Computed values

PBEsol run on ZnAl2O4 [Fd-3m], on the lattice of ZnGa2O4 finished: Hill-averaged Poisson ratio = 0.218, polycrystalline longitudinal sound velocity = 7.852 km/s, S-wave velocity of the polycrystalline material = 4.714 km/s, Debye temperature Θ_D from the average sound velocity = 712.2 K
LDA run on Sn5Si7 [P3m1], +1.6% biaxial strain in the (10-10) plane finished: atomic volume = 25.2 Å3/atom
PBEsol run on InGaO3 II finished: m_e* = 0.19 m_e
PBEsol run on InGaAl2N4 [P-42m] finished: a = 4.562 angstrom, length of lattice vector c = 4.546 angstrom, density ρ = 5.170 g/cm3, mean nearest-neighbour (NN) spacing = 1.945 angstrom